Simulation summary

Within vdW-DF-cx, GeMoSe4 (P-3m1) is found to have a V/N of 21.2 A^3/atom.

Within an independent-particle absorption spectrum (r2SCAN, shifted to HSE06's gap), Ga8Ge2As8H9Cl8F (P3m1, trigonal) is found to have a computed absorption onset relative to the band gap of 0.04 eV, a birefringence (λ = 589 nm) of 0.742 and a 589 nm refractive index of 2.59.

LiCuO (I4/mmm, tetragonal) (temperature: 600, bands: hse06, doping: 21) was studied in Boltzmann transport with scattering in proportion to the density of states (r2SCAN's bands fitted to HSE06's, with spin-orbit coupling), where its thermoelectric power for 10²¹ electrons/cm³ at 600 K assuming a relaxation time inversely proportional to the density of states equals -20 μV/K and its thermoelectric power for 10²¹ holes/cm³ at 600 K assuming a relaxation time inversely proportional to the density of states equals 60 μV/K.

Within r2SCAN+rVV10, LiIn4P3TeS (R3m, rhombohedral) is found to have a density of 4.57 g/cm3, a formation energy with respect to competing phases of 53 meV per atom and a cohesion energy of 3.38 eV per atom.

Within r2SCAN+U, Cu3AsO3 (I-43d) is found to have a density of 4.84 g/cm3 and a formation energy with respect to competing phases of 66 meV per atom.

Within r²SCAN, a HBO2(102) slab (P2_1/c, monoclinic) is found to have a surface energy γ of 0.23 J/m².

CuMg5O6 (P4/mmm) was studied in r2SCAN+U (remark: the magnetic order is undecided), where its total magnetic moment per atom equals 0.08 Bohr magnetons per atom.

Within r²SCAN, Li2In2AlGe2As (Cc) is found to have a modulus of elasticity in shear of 41 GPa and an elastic modulus (E) of 99 GPa.

Within r2SCAN+rVV10, KOsCl6 (R-3, rhombohedral) is found to have a total magnetic moment per atom of 0.00 Bohr magnetons per atom.

Within r2SCAN+U, AlIr2V3O12 (Imm2) is found to have a compression modulus of 113 GPa.

Within r²SCAN, a HfMnCo4Al2(112) slab (P4/mmm, tetragonal) is found to have a surface energy γ of 2.34 J/m².

Within phonons at Γ and the response to a field (r2SCAN+rVV10), Ge4SiTe5 (R3m) (temperature: 600, bands: hse06, carriers: electrons, doping: 19) is found to have a static permittivity entered in the AMSET transport calculation of 95.9 and a ħω_po of 21 meV.

Na2Si2O5 (P21/c) was studied in r²SCAN, where its electronic dielectric constant equals 2.30, its lowest optical phonon frequency equals 57 1/cm, its highest zone-centre phonon wavenumber with the longitudinal-optical (LO) correction equals 1172 1/cm and its dielectric factor 1/ε∞ − 1/ε0 in the Fröhlich coupling equals 0.234.

Within r²SCAN, Sc8O6N (Fm-3m, cubic) is found to have a V/N of 11.9 A^3/atom.

ZrNbAl6 (Fm-3m, cubic) was studied in r²SCAN, where its compression modulus equals 122 GPa.

Within derived from AMSET without the carriers' screening of phonons (r2SCAN's bands fitted to HSE06's, with spin-orbit coupling), and from the phonons' Boltzmann equation (r2SCAN), AgCu2TaSe4 (P-42m) (temperature: 300) is found to have a ZT_max (p-type, T = 600 K, κph scaled from 300 K) of 0.59.

Within GGA-PBEsol, HfPN (P4/nmm) is found to have a V/N of 12.4 A^3/atom.

a CuAl2S4(211) slab (Fd-3m, cubic) was studied in r²SCAN, where its workfunction equals 5.80 eV.

Na3Li2Cu3Ti4O12 (C2/m, monoclinic) (window: 50 135) was studied in r2SCAN+U, where its wavenumber of the most intense infrared band in the 50–135 cm⁻¹ region equals 105 1/cm, its IIR of the most intense line in the range 50–135 cm⁻¹ equals 13 km/mol per formula unit, its volume-normalized sum of IR mode intensities from 50 to 135 cm⁻¹ equals 0.08 km/mol per Å³, its fraction of the full-spectrum IR intensity in the strongest line between 50 and 135 cm⁻¹ equals 0.00 % and its ω_max(Γ) without LO-TO splitting equals 746 1/cm.

CaZn2Ga2P4 (R-3m, rhombohedral) was studied in G0W0 with spin-orbit coupling, where its computed band gap equals 0.95 eV.

Within r²SCAN, GaSiAsSe (R3m) is found to have a high-frequency dielectric constant ε∞ (r2SCAN) of 8.44.

Within r2SCAN+rVV10, ScZrSb2 (Pmma) is found to have a total magnetic moment per atom of 0.00 Bohr magnetons per atom.

Within r²SCAN, CaCu2SnO4 (C2/m, monoclinic) is found to have a compression modulus of 115 GPa.

α-VO(SO4) (P4/n, tetragonal) (temperature: 300) was studied in HSE, where its Γ_4ph/Γ_total of heat-carrying modes (300 K, BTE, HSE06) equals 15.6 % and its phonon mean-free-path at a normalised accumulated thermal conductivity of 0.5 at room temperature (Peierls–Boltzmann equation, HSE06) equals 29.2 nm.